compound & system & method & shortest center-to-ligand V-O distance [Å] & maximum V–O distance (central atom to ligand) [Å] & smallest O–V–O valence angle [degrees] & largest oxygen–vanadium–oxygen bond angle [degrees] \\
\hline
gaseous VO(OEt)3⁺ & doublet, cation of: triethoxooxovanadium & ωB97X-D3(BJ) & 1.547 & 1.984 & 105 & 113 \\